First-principles data

## indium gallium zinc oxide [R3m], Ti at the In position (Ti_{In})
DFT (r2SCAN) results
Bader charge of the Ti atom in charge state +1: 2.39 e

## gas-phase dissociative ionization e⁻ + ZnEt(OMe) → Zn(OMe) + C2H5⁺ + 2 e⁻
CCSD(T)//ωB97X-D3(BJ) results
remark: not checked against measurements
thermochemical onset at 0 K: 11.18 eV

## c-boron nitride, O-O pair (O_{N}–O_{N}), charge state 0
DFT (r2SCAN) results
remark: such values missed their lab check
N 1s core-electron binding energy shift ΔCEBE referenced to defect-free bulk (initial-state model, mean of 2 atoms at a distance of 2.1 Å from the defect centre): 0.06 eV
N 1s core-electron binding energy shift ΔCEBE referenced to defect-free bulk (initial-state model, mean of 2 atoms at a distance of 3.1 Å from the defect centre): 0.10 eV
N 1s core-electron binding energy shift ΔCEBE referenced to defect-free bulk (initial-state model, mean of 2 atoms at a distance of 3.4 Å from the defect centre): 0.07 eV
initial-state shift in N 1s core-electron binding energy (ΔCEBE) from its perfect-crystal value, for a single atom 3.6 Å from the defect center: 0.08 eV
initial-state shift in N 1s core-electron binding energy (ΔCEBE) from its perfect-crystal value, for a single atom 3.8 Å from the defect center: -0.43 eV

## surface decomposition of CH3CH2CH2CH* to CH3CH2CH2C* + H* on the Si termination of tetragonal-phase WSi2(112)
rev-vdW-DF2 results
remark: this method missed its lab check
Ea from the adsorbed reactant: 0.71 eV